Simulation summary

Cu [Fm-3m, no. 225], cleavage fracture on a (100) plane decorated with La_Cu substitutional defects, La coverage 3.92 atoms nm⁻² or 1 per 4 primitive 1×1 cells, no net cell charge, cleavage through a 1.79 Å interlayer gap
functional: RPBE on rescaled r2SCAN geometries
remark: not checked against measurements
change in the rigid work of separation per La atom (from the pure crystal's): -1.10 eV
peak traction (in rigid separation, estimated at r2SCAN's peak opening): 12.6 GPa
relative change in the peak traction (from the pure crystal's, estimated at r2SCAN's peak opening): -30.7 %